Calculated properties

According to r2SCAN, a Cl_S center (4-fold site) in AsNaS₂ (Cc) (1 in 16) has a lattice constant a of 12.56 Å, a lattice constant b of 5.838 Å, a lattice constant c of 5.655 Å and a change in volume per atom of 1.183 %.

At the PBEsol+D3 level, LaAlO3 (C2/c) shows an energy of formation of -3.28 eV/atom. When LaAlO3 (R-3c) is measured, the formation enthalpy is -3.7185 eV/atom (298 K).

At the PBEsol level, the MgNiSn₂(100) surface (Cmmm) (11.5 Å film) shows a density of states within about 0.2 eV of the Fermi level of 0.533 states/eV per atom.

According to MVS, a Cl_N center in AlN (Fm-3m) (6.25% Cl) (remark: doubtful: the moment doesn't fit the electron count, so bands are partly filled on this k-mesh) has a net spin moment of the cell of 1.188 μB and a largest spin moment on one atom of 0.071 μB.

At the r2SCAN level, a neutral v_Te center (site 2 of 2) in ordered Sc₃SiTe₁.₅Se₀.₅ (P-1) (36-atom cell, from the pure elements) shows a defect formation energy of 3.77 eV.

At the PBEsol level, ordered LuSe₀.₇₅S₀.₂₅ (Pm-3m) shows a bulk modulus of 98 GPa.

At the PBEsol level, ordered LaYAl₀.₅Ga₁.₅ (P-4m2) shows a volume of 24.0 Å³/atom.

At the r2SCAN level, the Ge₄IrPt(110) surface (I4₁/amd) (8.4 Å film) shows a mean distance to the nearest neighbour of 2.518 Å, a distance between the film's outermost nuclei of 6.503 Å and a shortest distance between two atoms of 2.442 Å.

According to r²SCAN+D3(BJ), Hf₂S₅TeZr (P1) has an energy of formation of -1.73 eV/atom.

According to HSE06+D3(BJ), a S_I center in IInTe (C2/m) (1 in 12) has a calculated widest gap near the Fermi level of 1.138 eV, a calculated gap between filled and empty levels of 0.751 eV, a net spin moment of the cell of 1 μB and a largest spin moment on one atom of 0.496 μB.

At the HSE06 level, Na4AgI5 (R-3m) shows an energy of formation of -1.25 eV/atom.

At the SevenNet-l3i5 (machine-learned potential) level, ordered Cd₀.₄Hg₀.₂Mg₀.₄S₀.₈Se₀.₂ (Imm2) shows a volume of 20.7 Å³/atom.